Computed values

Q: What does WC give for the (100) surface of Ga2AsSb (P21) (11.4 Å film) (remark: doubtful: it includes the strain energy of another functional's geometry)?
A: The surface energy is 0.46 J/m2.

Q: What does r2SCAN+SOC give for a (100) slab of orthorhombic MgPb2SSe2 (#44) (8.1 Å thick film) (remark: doubtful: it includes the strain energy of another functional's geometry)?
A: The surface energy is 0.39 J/m2.

Task: estimate the hybrid DFT (HSE06) result for the (11-20) surface of CoAl5 (P-3m1) (8.4 Å film) (remark: doubtful: it includes the strain energy of another functional's geometry).
Answer: surface energy 1.22 J/m2

Q: What does r2SCAN+SOC give for a (100) slab of orthorhombic Zr2ZnN (#63) (8.1 Å thick film)?
A: The surface energy is 2.10 J/m2.

Q: What does DFT (r2SCAN) give for a (010) slab of orthorhombic Sc7Ge2Te2 (#44) (13.7 Å thick film)?
A: The surface energy is 1.48 J/m2.

Task: estimate the PBEsol+U result for the (010) surface of MgZnTe2 (Pna21) (4.4 Å film) (remark: doubtful: it includes the strain energy of another functional's geometry).
Answer: surface energy 0.28 J/m2

Task: estimate the DFT (PBEsol) result for a (11-20) slab of rhombohedral Sr3Ca5 (#166) (4.0 Å thick film).
Answer: surface energy 0.53 J/m2

Q: What does HSE03 give for the (100) surface of TaW6 (I4/mmm) (7.9 Å film) (remark: doubtful: it includes the strain energy of another functional's geometry)?
A: The surface energy is 4.42 J/m2.

Q: What does MACE-MPA-0 (machine-learned potential) give for a (100) slab of monoclinic Ba5Mg (#12) (13.6 Å thick film)?
A: The surface energy is 0.22 J/m2.

Task: estimate the DFT (PBEsol) result for the (110) surface of Fe3Pd5 (P4/mmm) (7.6 Å film).
Answer: surface energy 2.09 J/m2

Q: What does MS2 give for the (10-10) surface of LiRhSe2 (P-3m1) (9.8 Å film) (remark: doubtful: it includes the strain energy of another functional's geometry)?
A: The surface energy is 0.87 J/m2.

Task: estimate the DFT (PBEsol) result for a (010) slab of monoclinic BaCF (#12) (4.3 Å thick film).
Answer: surface energy 0.47 J/m2

Q: What does HISS+SOC give for a (010) slab of monoclinic Ge5S2Se2Te (#8) (3.9 Å thick film) (remark: doubtful: it includes the strain energy of another functional's geometry)?
A: The surface energy is 0.06 J/m2.

Q: What does MS1 give for a (100) slab of tetragonal Hf4AlP (#97) (13.1 Å thick film) (remark: doubtful: it includes the strain energy of another functional's geometry)?
A: The surface energy is 2.37 J/m2.

Q: What does DFT (PBEsol) give for a (11-20) slab of hexagonal SrCuSb (#194) (8.9 Å thick film)?
A: The surface energy is 0.88 J/m2.

Task: estimate the MS-PBEl result for a (100) slab of tetragonal ThOsSi3 (#107) (8.4 Å thick film) (remark: doubtful: it includes the strain energy of another functional's geometry).
Answer: surface energy 1.59 J/m2

Task: estimate the DFT-LDA result for a (11-20) slab of rhombohedral HgZn4S2Te3 (#160) (8.3 Å thick film) (remark: doubtful: it includes the strain energy of another functional's geometry).
Answer: surface energy 0.36 J/m2

Q: What does DFT-LDA give for a (001) slab of tetragonal TiPd2 (#139) (12.9 Å thick film) (remark: doubtful: it includes the strain energy of another functional's geometry)?
A: The surface energy is 2.13 J/m2.

Q: What does DFT (PBEsol) give for a (110) slab of tetragonal IrRhNi2Al4 (#123) (8.3 Å thick film)?
A: The surface energy is 1.89 J/m2.

Q: What does hybrid DFT (HSE06) give for a (001) slab of alpha-cristobalite SiO2 (10.6 Å thick film)?
A: The surface energy is 2.13 J/m2.
Experimentally, SiO2 (amorphous) has a mean surface energy of 0.259 J/m² (296 K, surface in air, HF solution calorimetry).

Q: What does DFT (r2SCAN) give for a (101) slab of tetragonal Hf4CuZn (#124) (5.9 Å thick film)?
A: The surface energy is 1.93 J/m2.

Task: estimate the DFT (r2SCAN) result for a (110) slab of tetragonal TiPt2Al (#123) (8.0 Å thick film).
Answer: surface energy 1.82 J/m2

Task: estimate the PBEsol+U result for the (010) surface of Na2AuCoO4 (Amm2) (3.6 Å film) (remark: not the ground state; doubtful: it includes the strain energy of another functional's geometry).
Answer: surface energy 0.07 J/m2

Task: estimate the HSEsol result for a (110) slab of tetragonal Y3Ru2Zn (#123) (4.8 Å thick film) (remark: doubtful: it includes the strain energy of another functional's geometry).
Answer: surface energy 1.46 J/m2

Q: What does DFT (r2SCAN) give for a (110) slab of monoclinic Cu2HfS3 (#12) (7.2 Å thick film)?
A: The surface energy is 0.59 J/m2.

Task: estimate the hybrid DFT (HSE06) result for a (0001) slab of rhombohedral Sc4Co2Cu (#166) (14.1 Å thick film) (remark: doubtful: it includes the strain energy of another functional's geometry).
Answer: surface energy 1.16 J/m2

Task: estimate the r2SCAN+D3(BJ)-ATM result for a (11-20) slab of rhombohedral Cu6Al (#166) (5.2 Å thick film) (remark: doubtful: it includes the strain energy of another functional's geometry).
Answer: surface energy 1.88 J/m2

Q: What does DFT (r2SCAN) give for a (001) slab of orthorhombic MoIrAl (#74) (11.2 Å thick film)?
A: The surface energy is 2.08 J/m2.

Task: estimate the DFT (PBEsol) result for a (0001) slab of rhombohedral MgSnP (#166) (9.1 Å thick film).
Answer: surface energy 0.33 J/m2

Task: estimate the DFT (PBEsol) result for a (11-20) slab of rhombohedral MgPb3SnS5 (#160) (8.1 Å thick film) (remark: doubtful: the cells may differ in a second way, such as a distortion that only some of them made, so their differences needn't come from the stated change).
Answer: surface energy 0.33 J/m2

Task: estimate the DFT (r2SCAN) result for the (100) surface of SrCuPtGe2 (I-4m2) (12.9 Å film).
Answer: surface energy 0.93 J/m2

Task: estimate the hybrid DFT (HSE06) result for a (100) slab of monoclinic SrSeO3 (#11) (8.4 Å thick film) (remark: doubtful: it includes the strain energy of another functional's geometry).
Answer: surface energy 0.58 J/m2